Calculated properties

formula, case, theory, remark, "log₁₀(k_1/s⁻¹), forward step, per site with θ = 1 for each adsorbed reactant, T = 200 °C", "log₁₀(k_1/s⁻¹), forward step, per site with θ = 1 for each adsorbed reactant, T = 300 °C", "log₁₀(k_1/s⁻¹), forward step, per site with θ = 1 for each adsorbed reactant, T = 400 °C", "log10(k_rev/s⁻¹) at 300 °C, per site at unit coverages"
reaction Ir(EtCp)* + H* → Ir* + EtCpH* on Ir(100), EtCpH: 1-ethylcyclopentadiene, harmonic transition-state theory on RPBE//rev-vdW-DF2, "only an estimate, as no saddle converged", -20.7, -14.6, -10.4, -1.7